DFT results

| crystal | case | method | remark | segregation energy relative to the film centre, negative if favourable [eV per Sr] |
|---|---|---|---|---|
| freestanding Hf0.5Zr0.5O2 membrane with (001) faces and 6 cation layers, derived from the monoclinic P21/c polymorph | layer-ordered Hf/Zr, (2×1) surface cell, no adsorbates, 1 Sr on Hf sites with 1 O vacancy per 53 Å² cell, dopants in the first cation layer on the face with the lower pre-doping vacuum level | LDA on r²SCAN+rVV10 geometries | the same calculation in r2SCAN+rVV10 missed its lab check; includes a lasting rearrangement of the host | -2.644 |
| I41/amd TiO2 (anatase) as a freestanding (101) slab 6 cation layers thick | 1 Sr_Ti and 1 V_O in a bare 2×1 cell of 39 Å², dopants in the first subsurface cation layer | r²SCAN+rVV10 | this method missed its lab check | -0.470 |